Simulation summary

r²SCAN with a full core hole predicts that an O atom (neighbours Ga at 1.80 Å (which has 4 O), Zn at 1.93 Å (4 O), In at 2.09 Å (5 O)) in amorphous form of InGaZnO4 (quenched sample #1, defects: none, rearranged to lower energy, broadening: 1 eV, energy calibration: measured ZnO peak) (remark: such values missed their lab check; a learned potential made the glass) has an oxygen K-edge XAS onset (0.25 Mb cross-section threshold) of 531.89 eV, an absorption-weighted mean photon energy ⟨E⟩ at the O K edge from 528 to 548 eV of 538.69 eV, a 1st peak energy in O K-XANES (of 3 peaks) of 535.0 eV, an O K-edge photoabsorption peak location (no. 2 of 3) of 537.8 eV and a hν at O K-edge XAS peak 3 of 3 of 545.3 eV.